PBEsol ΔSCF on r²SCAN+rVV10 geometries run on hydroxylated (001) surface of anatase TiO2 with 4.7 terminal OH groups per nm², F atom (bonded to Xe; accepting an H bond from O) of intact adsorbed XeF2, coverage 0.78 per nm² (remark: not checked against measurements; the real surface's full reconstruction is left out; at best metastable, as a reacted form is lower; less sure, as electrons probably drifted into a level that the hole pulls down) finished: F 1s binding energy minus that of F bonded to Xe in gaseous XeF2 = -0.86 eV